Simulation summary

Calculations on TaV5C3 in R3 with PET-MAD-S 1.6 (machine-learned potential) yield a formation energy of -0.59 eV atom⁻¹.
Calculations on CsTaO3 (caesium tantalate) in Cmmm with HSE06 yield a calculated bandgap energy of 3.40 eV.